Calculated properties

According to r2SCAN, Ni3Mn (#12) has an energy of formation of -0.10 eV per atom.
According to r2SCAN, Pt8Pd2Mn (#12) has a net moment of 0.00 μB per atom.
According to r2SCAN, Pt12Mn3Sc (#123) has a states at Fermi level with spin-orbit coupling of 0.76 per eV per atom and a cohesive energy with spin-orbit coupling of 5.35 eV/atom.
At the r2SCAN level, Zn9Cu3Sc (#12) shows an electrons per atom (filled shells, Sc 3d) of 2.3, a band centre from the Fermi level (filled shells, Sc 3d) of -1.57 eV, an electrons per atom (filled shells, Cu 3d) of 9.8, a band centre from the Fermi level (filled shells, Cu 3d) of -3.46 eV, an electrons per atom (filled shells, Zn 3d) of 10 and a band centre from the Fermi level (filled shells, Zn 3d) of -7.63 eV.
At the r2SCAN+rVV10 level, ZnSr2SbAs (#36) shows a gap slope with pressure of -20.7 meV/GPa, a calculated gap slope with log volume of 0.81 eV, a calculated least direct gap slope with log volume of 0.61 eV and a hydrostatic bulk modulus of 39.0 GPa.
According to r2SCAN+rVV10, C26H22MnN12 (P-1) has a distance to the next valence band of its spin of 0.16 eV and a distance to the valence top of the other spin of 1.39 eV.
According to r2SCAN, VCr2Ag2S6 (#12) has a calculated band gap of 0.52 eV.
According to r2SCAN, SrCuMgP2O8 (#2) has a distance to the next valence band of its spin of 0.24 eV.